Computed values

Q: What does HSE06 give for indium at the zinc position next to the zinc vacancy in zincite (ZnO) (charge +1, spin 1, about Cs symmetry, nucleus: Zn with 4 O at 1.93 to 2.02 Å, 2.02 Å from the atom with the most spin, mean of 2 alike)?
A: The quadrupole coupling constant of ⁶⁷Zn is 18.0 MHz, the asymmetry parameter of the electric-field-gradient (EFG) tensor is 0.04, the atomic spin population (Voronoi partitioning) is 0.008 electrons, the s-orbital spin population in the atom's PAW sphere is -0.004 electrons, the atomic p spin population ρp (PAW sphere) is -0.006 electrons and the d-orbital spin population in the atom's PAW sphere is 0.018 electrons.